First-principles data

| compound | space group | theory | remark | effective mass of electrons [mₑ] |
|---|---|---|---|---|
| RbNaO | F-43m, cubic | r²SCAN | - | 0.36 |
| Pb₃SnSe₂S₂ | C2/m, monoclinic | HISS | doubtful | 0.15 |
| Sc₂STeSe | P2/m, monoclinic | r2SCAN+rVV10 | - | 0.41 |
| Ga4PAsSb2 | Pmm2 | r²SCAN | - | 0.05 |